DFT results

When ordered Cs0.5Na0.5VO3 in C2/c is calculated with r²SCAN, the compression modulus is 30 GPa.

We ran r2SCAN+U on CaV2O4 in P21 and found that its enthalpy of formation is -2.78 eV per atom.

When K2Se3 in Immm is calculated with r2SCAN+rVV10, the ρ is 3.73 g cm⁻³, the formation energy ΔEcp relative to the most competing phases is 46 meV/atom and the cohesive energy is 2.90 eV per atom. As measured, K2Se3 (Cmc21) has a density of 3.31 g/cm³ (directly measured, not X-ray density).

We ran r²SCAN on YMgSeS in Cmcm and found that its magnetization M is 0.00 μ_B/atom.

When ordered Cs0.5Rb0.5CdAlTe3 in C2/c is calculated with r²SCAN, the compression modulus is 22 GPa.

We ran r²SCAN on DyMg7 in Cmcm (remark: 4f moments left out) and found that its magnetization M is 0.00 μ_B/atom.

When ZnBeSe2 in I-42d is calculated with r2SCAN+rVV10, the theoretical energy band gap is 3.08 eV.

We ran HSE on CsNbMoTe4 in Pbcm and found that its magnetization M is 0.00 μ_B/atom.

When GeS2 in P4_2/nmc is calculated with DD-RSH-CAM with spin-orbit coupling, the theoretical DD-RSH-CAM direct–fundamental gap difference Eg,dir − Eg is 0.13 eV.

When the (110) surface of cubic SrTiO3 in Pm-3m is calculated with r²SCAN (remark: may be polar), the γ_surf is 3.70 J m⁻².

We ran Boltzmann equation in r2SCAN on zincite (ZnO) (temperature: 300) and found that its directionally averaged lattice contribution to the thermal conductivity at room temperature (DFT, r2SCAN) is 48.0 W/m-K, its worst-direction phonon thermal conductivity kph at room temperature (Boltzmann transport, r2SCAN) is 45.47 W/m-K, its max-to-min anisotropy ratio of the phonon thermal conductivity at room temperature from r²SCAN BTE calculations is 1.17, its average relative linewidth ⟨Γ/ω⟩ at room temperature from the r2SCAN phonon Boltzmann equation is 0.78 % and its fraction of the phonon thermal conductivity carried by interband tunneling at room temperature (r2SCAN BTE) is 0.20 %. As measured, it has a thermal conductivity of 60 W/(m K) (wurtzite, 300 K).

When vysotskite (PdS) (temperature: 600, bands: hse06, carriers: electrons, doping: 19) is calculated with perturbation theory (r2SCAN), the high-frequency dielectric constant used as input to AMSET is 19.5.

We ran r²SCAN on Ir3AlSi3(1 0 3) in P4_12_12 and found that its E_vac − EF is 4.57 eV.

When BaMgHgSb2 in Pnma (temperature: 600, bands: hse06, carriers: electrons, doping: 19) is calculated with strained cells' stresses (r2SCAN+rVV10), the longitudinal modulus used as AMSET input is 66 GPa.

We ran r²SCAN on CaZrSb in I4/mmm and found that its magnetization M is 0.00 μ_B/atom.

We ran r2SCAN+U on MnGe2O6 in P4_2/mnm and found that its theoretical min. direct gap is 1.51 eV and its theoretical fundamental gap including spin–orbit effects is 1.36 eV.